The reaction O-Ge(OEt)3* + NH3 → O-Ge(NH2)(OEt)2* + EtOH (co-reactant's ligand exchange; following O-H* + Ge(OEt)4 → O-Ge(OEt)3* + EtOH; the grafted Ge is bonded to one O of the surface) on α-cristobalite SiO2(101) with a single-silanol density of 4.9 nm⁻² (simulation box cross-sectional area: 1.63 nm2) was studied in HSE06-D3(BJ)//r2SCAN+rVV10 with a ωB97M-V cluster correction (remark: not checked against measurements), where its energy change on reactant adsorption (adsorbed minus separated) equals -0.73 eV, its final-state energy with the by-product desorbed, referenced to the isolated reactants equals 0.51 eV, its pre-desorption reaction energy E_rxn (vs. separated reactants) equals -0.33 eV and its energy required to desorb the gaseous product equals 0.84 eV.